| Formula | Space group | System | Theory | Remark | Result |
|---|---|---|---|---|---|
| trigonal BaRhO6Br | P312, No. 149 | on the lattice of BaRhO6I | vdW-DF | doubtful: the gap is so narrow that the bands may be crossed or inverted | calculated direct gap Eg,dir 0.102 eV |
| cubic MnIr2Ga | Fm-3m, No. 225 | - | HSE06 | - | magnetic moment 1.1 μ_B/atom |
| hexagonal LaSb | P63/mmc, No. 194 | - | r2SCAN | - | density of states within about 0.2 eV of the Fermi energy 0.094 states/eV per atom; total energy with respect to the P4/mmm structure -175.9 meV atom⁻¹ |
| orthorhombic Co5Al6 | Immm, No. 71 | +1.6% uniaxial strain along [100] | r2SCAN | - | longest Al bond length in the first coordination shell 2.907 angstrom; mean transverse normal strain -0.293 % |